Calculated properties

With DFT-PBEsol, we obtain for Cl substituting for N (site 1 of 3) in Ti3Hf2C2N3 in R3m (11.1% Cl) a density of states within about 0.4 eV of the Fermi energy of 0.305 states/eV per atom. With HSE06@PBE, we obtain for the (10-10) surface plane of 4H-carborundum in P63mc, no. 186 (8.0 Å layer with hydrogen surface passivation) an ionisation energy of 5.64 eV. Calculations on a neutral missing Ir atom (v(Ir)) (site 4 of 6) in Ti5MoIr6 in Pm, no. 6 (relative to the pure elements, supercell of 24 atoms) with DFT-PBEsol yield an E_f of 2.38 eV. Calculations on a 2D sheet of In3Ga3Se2Te4 in Cm, no. 8 (1-layer) with r²SCAN+D3(BJ) (remark: doubtful) yield an ionisation energy of 5.49 eV. Calculations on the (0001) surface plane of Ir2Ni in P-3m1, no. 164 (thickness t = 12.8 Å) with DFT-PBE yield a theoretical band gap of 0.00 eV. Calculations on the (111) surface of PdMg3 in Pm-3m (4.8 Å film) with DFT-PBEsol yield a mean nearest-neighbour distance of 2.717 Å, a height difference between the highest and lowest nuclei in the film of 2.624 Å and a shortest interatomic contact of 2.717 Å. With PBE+D3(BJ), we obtain for a 2D sheet of zinc(II) chloride in R-3m, no. 166 (1-layer) a cleaving energy of 0.21 J m-2. Calculations on the (100) surface of GaAl2P3 in I-4m2 (7.7 Å film) with PET-MAD-S 1.6+D3(BJ) (machine-learned potential) yield an E_surf of 1.12 J m-2. Calculations on TaTi5C4Si2 in P3m1 with PET-OMAD-S (machine-learned potential) yield a G_Hill of 128.1 GPa, a Hill Young's modulus EH of 313.4 GPa, an elastic stiffness constant C11 of 328.3 GPa, an elastic stiffness constant C12 of 102.7 GPa, an elastic stiffness constant C13 of 125.6 GPa and an elastic stiffness constant C33 of 334.9 GPa. Calculations on a 2D sheet of PbGeS3 with DFT-r2SCAN yield an electron affinity χ of 3.48 eV. Calculations on Hf-site Na (Na(Hf)) in HfNb2CN2 in P-3m1, no. 164 (1 out of 4) with DFT-PBEsol yield a lattice parameter along the a axis of 3.144 Å, a cell parameter along the c axis of 7.684 Å, an average distance from the impurity site to the 6 nearest atoms of 2.293 Å and a relative variation of the volume per atom of -0.220 %. With AM05, we obtain for a neutral missing Si atom (Va(Si)) in A15 trivanadium silicide (Si-rich limit, 32-atom supercell) (remark: doubtful: it includes the strain energy of another functional's geometry) an E_f of 5.48 eV. With DFT-PBE, we obtain for the (100) surface of Rh2Co4Ni in Imm2 (3.9 Å film) a work function φ of 4.46 eV. Calculations on a neutral missing In atom (v(In)) in Sc2AlInN4 in Pmm2, no. 25 (-1.6% biaxial strain in the (001) plane of the ordered structure, 32-atom supercell) with DFT-PBEsol (remark: doubtful: the moment doesn't fit the electron count, so bands are partly filled on this k-mesh) yield a net spin magnetisation per cell of 1.149 μ_B and a largest local spin magnetic moment μ_spin of 0.124 μ_B. With DFT-PBE, we obtain for Zn4Te3S in P-43m, no. 215 a Γ-point frequency of the computational cell's topmost phonon branch of 241.0 cm⁻¹ and an energy of mixing ΔE_mix (reference states: ZnTe and ZnS, both in space group F-43m) of 42.75 meV per atom. With DFT-PBEsol, we obtain for the (100) surface plane of CeNi2As2 in I4/mmm, no. 139 (thickness t = 8.0 Å) a work function φ of 4.16 eV.